DFT results

| crystal | system | method | remark | result |
|---|---|---|---|---|
| decomposition of SiH$_{3}$I* into SiH$_{2}$I* and H* over Si/Ti-terminated TiSi$_{2}$(131) in the C54 phase (lattice constants ordered a < b < c) | - | harmonic transition-state theory on r2SCAN+rVV10//rev-vdW-DF2 | the same calculation in rev-vdW-DF2 missed its lab check on barriers; it probably has a faster way to split | log₁₀ of the forward rate constant k$_{f}$ (s⁻¹) at 200 °C 13.0; log₁₀ of the forward rate constant k$_{f}$ (s⁻¹) at 300 °C 13.1; log₁₀ of the forward rate constant k$_{f}$ (s⁻¹) at 400 °C 13.1; log10 of the site-normalized backward rate constant in s⁻¹ at unit coverages, 300 °C 8.9; log10 of the reaction probability per gas-surface collision at 300 °C 0.0 |
| indium monophosphide | $\mathrm{Vac_{P}}$ defect, spin-polarized, total moment 0 μB at charge state +3 and 1 μB at charge state +2 | DFT-r2SCAN | one charge is never the lowest (negative U); this method missed its lab check | (+3/+2) thermodynamic transition level above the valence band edge 0.12 eV; (+3/+2) thermodynamic transition level below the conduction band edge 0.91 eV |
| one Ag atom on free-standing monolayer h-BN with a six-atom hole (one ring) whose 6 rim atoms each carry one H | - | rev-vdW-DF2 on r2SCAN+rVV10 geometries | the same calculation in r2SCAN+rVV10 missed its lab check | E$_{bind}$ at the most favourable binding site, free-atom reference, positive when bound 0.22 eV; relative energy of the permeation transition state (reference: isolated atom) 0.64 eV; ΔE at the most stable site, relative to an adatom on the defect-free sheet -0.05 eV; transition-state energy for passing through the sheet, relative to an adatom on the pristine sheet 0.81 eV |
| gaseous TeCl2 | name: tellurium dichloride | binary-encounter-Bethe (BEB) theory on Hartree-Fock orbitals with an ωB97M-V threshold | not checked against measurements | total cross section for ionization by electron impact at 70 eV 10.9 Å²; total cross section for ionization by electron impact at 100 eV 10.3 Å²; total cross section for ionization by electron impact at 200 eV 7.71 Å²; total cross section for ionization by electron impact at 500 eV 4.33 Å²; total cross section for ionization by electron impact at 1000 eV 2.57 Å² |